DFT results

adsorbed CH2C(O)CHCC(CC)CC on Ru(10-11) / RPBE//rev-vdW-DF2 (remark: the same calculation in rev-vdW-DF2 missed its lab check) / formation energy E_f with respect to gaseous CH4, H2O and H2: 13.45 eV
initially bare GaAs(110), after adsorbing 3.0 Cl per nm², removal of one surface atom as AsCl3(g), 1.35 nm² cell / HSE06//r²SCAN+rVV10 (remark: not checked against measurements; a rebuilt layer, which a real surface needn't reach; an upper bound) / energy required for removal at the least strongly held site found, any ligands being taken from the surface: 4.50 eV
hydroxylated α-Al2O3(0001) (15.3 bridging OH/nm²), Cl atom (bonded to Ga; accepting 2 H bonds from O) of intact adsorbed GaCl, coverage 0.73 per nm² / r²SCAN ΔSCF on r²SCAN+rVV10 geometries (remark: not checked against measurements; partly dissociated, with a bond stretched by over 18%) / Cl 2p3/2 CLS vs. Ga-bonded Cl in gas-phase GaCl: -3.31 eV / Cl 2p3/2 binding-energy shift excluding final-state relaxation, relative to Cl bound to Ga in gaseous GaCl: -2.17 eV / screening term in ΔEB(Cl 2p3/2) relative to Ga-bound Cl in GaCl(g): -1.14 eV
isolated neutral Na–Sn diatomic system, lowest electronic state found, classical scattering by the repulsive part of the potential, by centre-of-mass energy / scalar-relativistic r²SCAN (remark: not checked against measurements) / momentum-transfer cross section at 100 eV: 3.61 Å² / momentum-transfer cross section at 300 eV: 2.18 Å² / momentum-transfer cross section at 1000 eV: 1.06 Å² / momentum-transfer cross section at 3000 eV: 0.502 Å²
gaseous Bi(SH), name: (sulfanyl)bismuth / binary-encounter-Bethe (BEB) theory on Hartree-Fock orbitals with an ωB97M-V threshold (remark: not checked against measurements) / maximum total electron-impact ionization cross section: 9.47 Å² / electron impact energy at maximum σ_ion: 52 eV
the aqueous cleavage of the Si-N bond of Si(NH2)2-NH in the ring Si(NH2)2NH(SiH2NH) (a cluster model of silicon nitride) by acid hydrolysis with H3O⁺, 3 further explicit waters, etchant at 1 mol/L, associative path / ωB97M-V/SMD//B3LYP-D4 (remark: this method missed its lab check) / ΔG of the reactant complex vs. separated reactants (25 °C): -11.0 kJ mol⁻¹ / ΔG_TS1 relative to the sum of the isolated reactants (Si–O bond making, T = 25 °C): 3.0 kJ mol⁻¹ / Gibbs energy change from the separated reactants to the first intermediate (adduct) at 25 °C: -6.5 kJ mol⁻¹ / Gibbs free energy change from the separated reactants to the second intermediate, an adduct, at 25 °C: -3.9 kJ mol⁻¹ / relative Gibbs energy of intermediate 3 (adduct, 25 °C, separated reactants = 0): -62.4 kJ mol⁻¹ / Gibbs free energy change at 25 °C from the separated reactants to transition state 4 (in which 2 H transfers occur): -39.3 kJ mol⁻¹
O vacancy holding one H in amorphous In-Zn oxide (In:Zn = 2:1), 11 sampled sites that can trap electrons, Fermi level at the conduction band minimum / HSE06 (relaxed in HSE06) (remark: a learned potential made the glass; not checked against measurements) / share of sites most stable in charge state +1: 100 %
a-InGaO (In:Ga = 1:2), In atom (bonded to 5 O; 2.18 Å from the defect) at an O vacancy (charge +2; the missing O was bonded to 4 In; nearest metals In at 2.0 Å, In at 2.2 Å, In at 2.5 Å, Ga at 3.2 Å and In at 3.5 Å) / r2SCAN (remark: not checked against measurements; a learned potential made the glass; includes a lasting rearrangement of the glass; without the cell's charged background, about 0.2 eV higher per unit of positive charge; with the core hole its sign may differ) / In 1s binding energy shift without final-state effects, relative to the In average in the defect-free film: 0.24 eV / initial-state In 1s core-level binding energy shift relative to the same atom in the defect-free structure: -0.13 eV
gaseous MoCl2(NCMe), name: (acetonitrile)dichloromolybdenum / PBE0-D3(BJ)//ωB97X-D3(BJ) (remark: the singlet is spin-contaminated, so the true gap is probably about twice this) / ΔE_elec(singlet − triplet): 0.31 eV
adsorbate-free Ge(001)-(2×1), reaction As (adatom) + Ge (top layer) → As (top layer) + Ge (adatom) (an adatom's exchange into the top layer), 2.56 nm² cell / transition-state theory on RPBE//r²SCAN+rVV10 (remark: not checked against measurements) / log10 of k in 1/s for the activated step at a temperature of 300 °C: 4.7 / log10 of k in 1/s for the activated step at a temperature of 400 °C: 5.8 / log10 of k in 1/s for the activated step at a temperature of 500 °C: 6.7
one molybdenum atom on free-standing monolayer 1H-MoSe2 with oxygen in place of one selenium of the upper face, where it lands from below / r²SCAN+rVV10 (remark: this method missed its lab check) / out-of-plane position relative to the sheet center plane: -3.52 Å
4H-SiC, H_i–O_i, in its lowest form at each charge / DD-r²SCAN (remark: not checked against measurements) / relaxation volume for q = -1, EF at the VBM: 12.6 Å3 / relaxation volume in charge state -1 with the Fermi level at the conduction band minimum: 12.1 Å3 / change in formation energy per unit tensile biaxial strain in the (001) plane for charge state -1 with the Fermi level at the valence band maximum: -353 meV/% / rate of change of the formation energy with uniaxial-stress tensile strain along [100], q = -1, Fermi energy at the valence band edge, lowest value over orientations: -202 meV/% / upper limit over orientations of the formation energy vs. tensile strain slope, uniaxial stress along [100], charge -1, Fermi energy at the valence band edge: -19 meV/%
aqueous-phase scission of the silicon–nitrogen bond in Si(CH3)2(NH2)-NHSiH3 (a molecular model for SiCN) by H3PO4, 3 further explicit waters, etchant at 1 mol/L, associative path / r²SCAN-D4/SMD//B3LYP-D4 (remark: this method missed its lab check) / ΔG of the reactant complex vs. separated reactants (25 °C): -21.4 kJ mol⁻¹ / ΔG_TS1 relative to the sum of the isolated reactants (Si–O bond making, T = 25 °C): 10.5 kJ mol⁻¹ / Gibbs energy change from the separated reactants to the first intermediate (adduct) at 25 °C: -15.0 kJ mol⁻¹ / ΔG‡(TS2, H transfer) measured from the separated reactants at 25 °C: -8.4 kJ mol⁻¹ / Gibbs free energy change from the separated reactants to the second intermediate, an adduct, at 25 °C: -38.6 kJ mol⁻¹ / G_rel of the 3rd TS (Si-N bond-breaking step, T = 25 °C, zero at isolated reactants): -30.6 kJ mol⁻¹
cyclo[CH2CH2CH2CH2CH2CH2] adsorbed on Rh(111) / RPBE//rev-vdW-DF2 (remark: the same calculation in rev-vdW-DF2 missed its lab check) / chemisorption or physisorption energy (negative if bound): 0.38 eV / formation energy relative to CH4(g) and H2(g): 5.09 eV
monoclinic HfO2, Li_Hf center, in its lowest form at each charge / r2SCAN (remark: not checked against measurements) / relaxation volume for q = -3, EF at the VBM: 6.9 Å3 / relaxation volume in charge state -3 with the Fermi level at the conduction band minimum: 4.3 Å3 / change in formation energy per unit tensile biaxial strain in the (001) plane for charge state -3 with the Fermi level at the valence band maximum: -140 meV/% / ∂E_form/∂ε for [100] uniaxial loading with free lateral relaxation, tensile strain positive, charge -3, Fermi energy at the VBM: -149 meV/%
NbAs (I41md), free-standing 1.25 nm diameter [100] nanowire, 24 atoms per repeat, as Nb12As12, 300 K, current along the wire / r2SCAN (remark: not checked against measurements; partly reconstructed from the ideal cut; magnetic here, unlike the bulk, perhaps spuriously; functionals differ widely on its moments; its moments gain little, and may vanish with more k-points) / ballistic conductance at E − EF = -0.2 eV: 4.17 G₀ / ballistic conductance at E − EF = -0.1 eV: 3.79 G₀ / ballistic conductance at E − EF = +0.1 eV: 3.17 G₀ / ballistic conductance at E − EF = +0.2 eV: 2.65 G₀
transfer of one hydrogen atom from adsorbed MoO2(NH3)Cl2 to the Mo/N-terminated β-Mo2N(001) surface to leave adsorbed MoO2(NH2)Cl2 / harmonic transition-state theory on RPBE//rev-vdW-DF2 (remark: only an estimate, as no saddle converged) / log10 of the forward rate constant in s⁻¹ at 200 °C: -8.1 / log10 of the forward rate constant in s⁻¹ at 300 °C: -4.4 / log10 of the forward rate constant in s⁻¹ at 400 °C: -1.8 / log10 of the reverse reaction rate per site in s⁻¹ at unit coverages and 300 °C: -2.2
α-quartz SiO2 (P3221), Zn_Si center, net spin 2 μB at charge +2 and 1 μB at charge +1 / HISS (remark: it has rearranged away from the named sites; the same atoms are lower as another defect; the spin is unsure; this method missed its lab check) / transition level ε(+/2+) measured from the VBM: 0.77 eV / transition level ε(+/2+) measured down from the CBM: 8.20 eV
CoSi2 (Fm-3m), fluorite-type structure, in uniaxial strain normal to (110), lateral lattice held / RPBE (remark: past the first instability in r2SCAN) / true tensile stress at 15% strain: 25.1 GPa / true tensile stress at 18% strain: 26.6 GPa / true tensile stress at 21% strain: 27.5 GPa / true tensile stress at 24% strain: 27.8 GPa / true tensile stress at 27% strain: 27.7 GPa / true tensile stress at 30% strain: 27.2 GPa
InGaZnO4 in a low-density amorphous state at 4.75 g/cm³, O atom (bonded to 2 Ga and 1 Zn; 3.07 Å from the defect) at an O vacancy (charge +2; the missing O was bonded to 2 In and 1 Ga; nearest metals In at 2.1 Å, In at 2.3 Å, Ga at 2.7 Å, Ga at 3.3 Å and Ga at 3.9 Å) / HSE06 on r²SCAN geometries (remark: such values missed their lab check; a learned potential made the glass) / C_Q(¹⁷O): 4.66 MHz
a-In-Ga-Zn-O (In:Ga:Zn = 5:1:3) containing an F_i defect, charge -1, as a fluoride ion, with F bonded to In at 2.16 Å, In at 2.23 Å, Zn at 2.30 Å / r2SCAN (remark: a learned potential made the glass) / harmonic frequency of the defect's highest localized mode with the host clamped: 396 cm^-1 / atoms-in-molecules (AIM) charge on that fluorine atom: -0.81 e
SiF3I adsorbed on the Si-terminated Mo3Si(110) surface / rev-vdW-DF2 / change in zero-point energy upon adsorption: 0.01 eV / q_Bader(ads): -0.02 e / adsorption-induced work function change at a coverage of one adsorbate per 1.35 nm²: -0.13 eV / top harmonic vibrational frequency of the adsorbed species: 942 cm^-1
first transition state in the aqueous cleavage of the Ga-P bond of Ga(OH)2(H2O)-PH2 (a cluster model of GaP) by acetic acid, 3 further explicit waters, etchant at 1 mol/L, a path on which the metal first binds the new group; at this point: Ga-O forms / ωB97M-V/SMD//B3LYP-D4 / Wiberg index of the scissile Ga–P bond to the leaving group: 0.96 / IAO net charge q(Ga) of the central atom: 1.07 e / partial charge on the leaving phosphorus from intrinsic atomic orbital analysis: -0.20 e / Wiberg bond order (WBO) of the forming gallium–oxygen bond: 0.14
ZrSi (Cmcm), interstitial Si / r²SCAN + defect scattering theory (remark: not checked against measurements; may not be converged with the cell's size) / Tr(Δρ0)/(3c) (c → 0): 29.2 μΩ cm per at.% / dρ_0,a/dc (c → 0): 33.1 μΩ cm per at.% / residual resistivity increase per at.% of defects along [010], dilute limit: 22.5 μΩ cm per at.% / Δρ0,c per at.% in the dilute limit: 32.1 μΩ cm per at.%